Task: estimate the rev-vdW-DF2 result for In4ISe2S [Cm] (at 2 GPa).
Answer: average volume per atom 27.1 A^3/atom

Q: What does PET-MAD-S 1.6 (machine-learned potential) give for In4AlBPAs5 [Cm]?
A: The lowest optical phonon frequency at Γ (imaginary shown as negative) is 39.28 cm⁻¹.

Task: estimate the GGA-PBE result for ordered Sc0.5Al0.5N [P4/mmm] (+3% biaxial strain in the (100) plane) (remark: without LO-TO splitting).
Answer: highest phonon wavenumber at q = 0 (without LO–TO splitting) 556 cm⁻¹

Q: What does GGA-PBEsol give for TiSi3O8 [C2/m]?
A: The lowest optical phonon frequency at Γ (imaginary shown as negative) is 123.8 cm⁻¹, the mean clamped-ion dielectric constant is 4.585 and the polarization-averaged long-wavelength refractive index is 2.141.

Task: estimate the GGA-PBEsol result for NbMoSe3S [P3m1] (+3% biaxial strain in the (0001) plane, other dimensions held).
Answer: DOS at EF 0.533 states/eV per atom

Task: estimate the LAK result for a freestanding sheet of ordered Sn0.5Ge0.5Se (+4.8% biaxial strain in its plane).
Answer: directional harmonic mean hole mass ⟨1/mh*⟩⁻¹ 0.471 m_0

Q: What does GGA-PBEsol give for Cd8SSe7 [Pm] (+6.75% shear strain between [100] and [001])?
A: The strain energy per atom is 5.156 meV per atom and the shear stress τ is 0.875 GPa.

Task: estimate the GGA-PBEsol result for HfWAl [P-6m2] (remark: doubtful: the cell is unstable against strain in DFT).
Answer: elastic modulus C11 287.9 GPa, elastic modulus C12 146.7 GPa, elastic modulus C13 41.77 GPa, elastic modulus C33 392.0 GPa and elastic modulus C44 -17.46 GPa

Q: What does PET-OMat-S (machine-learned potential) give for SnGe2Te3 [P4/mmm]?
A: The ΔEf is -0.13 eV/atom.

Task: estimate the GGA-PBEsol result for ordered SiS0.5Se1.5 [C2].
Answer: directional harmonic mean hole mass ⟨1/mh*⟩⁻¹ 0.913 m_0

Q: What does PBEsol+U give for CuMn2InTe4 [I-42m]?
A: The largest on-site spin moment is 4.464 Bohr magnetons.

Task: estimate the r²SCAN result for Zn6WO8 [Fm-3m].
Answer: average volume per atom 10.8 A^3/atom

Q: What does GGA-PBEsol give for ordered Ba0.5Ca0.5O [R-3m]?
A: The ΔEf is -2.10 eV/atom.

Q: What does PBE+D3 give for a freestanding sheet of Sb2SSeI2 (-1.5% biaxial strain in its plane) (remark: doubtful)?
A: The directional harmonic mean hole mass ⟨1/mh*⟩⁻¹ is 2.018 m_0.

Q: What does r²SCAN give for a sheet of VS2?
A: The spin polarisation of the electronic states near the Fermi level is -11.66 %.

Task: estimate the r2SCAN+rVV10 result for AlB5N6 [Amm2] (at 8 GPa).
Answer: calculated lowest direct band-gap energy E_dir 3.117 eV